{"compound": "bixbyite indium(III) oxide", "space_group": "Ia-3", "system": "N–Sn defect pair (N_O–Sn_In), charge +1, spin 1/2, on the In site with 6 O at a mean 2.18 Å, about C1 symmetry, nucleus: In with 5 O at 2.16 to 2.23 Å and 1 N at 2.17 Å, 2.17 Å from the atom with the most spin", "method": "DD-PBE0 on HSE06 geometries", "e²Qq/h of ¹¹⁵In [MHz]": -147, "Voronoi spin population of the atom [electrons]": -0.006}
{"compound": "InGaZnO4 (IGZO)", "space_group": "P2/m", "system": "Li–W defect pair (Li_Zn–W_In), Ga and Zn ordered in rows, charge 0, spin 1, on the In site with 6 O at a mean 2.19 Å, about C1 symmetry, nucleus: In with 6 O at 2.15 to 2.25 Å, 3.3 Å from the atom with the most spin", "method": "DFT-HSE06", "remark": "sensitive to the k-mesh", "e²Qq/h of ¹¹⁵In [MHz]": 161, "EFG asymmetry (Vxx − Vyy)/Vzz": 0.69, "Voronoi spin population of the atom [electrons]": 0.021, "net s-electron spin within the atom's projector augmented-wave sphere [electrons]": 0.020, "p-orbital spin population in the atom's PAW sphere [electrons]": 0.006, "d contribution to the site's PAW-sphere spin magnetisation [electrons]": 0.001}